First-principles data

tetragonal Sc4HfRu (110) surface [No. 123], 9.0-Å-thick slab; HSE; D(E) averaged from about 0.2 eV below to about 0.2 eV above EF 0.794 states/eV per atom